First-principles data

r2SCAN+rVV10 run on otherwise H-covered Si(110), reaction BCl3(g) → BCl2* + Cl* (dissociative adsorption) at two bonded surface atoms (bare Si and bare Si), 1.25 nm² cell (remark: not checked against measurements) finished: adsorption energy of the reactant before it reacts (negative values mean binding) = -0.36 eV, reaction energy ΔE, separated reactants → product = -2.32 eV